| formula | space group | case | method | result |
|---|---|---|---|---|
| Fe4Pd | Fmmm | (115) surface | DFT-r2SCAN | surface formation energy 2.01 J m-2 |
| Ge₃TeSe₂ | P3m1, No. 156 | - | DFT-HSE06 | calculated lowest direct bandgap 0.82 eV |
| Rb₃NbTe₂Se₂ | Fmm2, No. 42 | - | r2SCAN+rVV10 | formation enthalpy -1.14 eV atom⁻¹ |
| K₂Pt₄As₂P | I-4m2, No. 119 | - | DFT-r2SCAN | B0 106 GPa |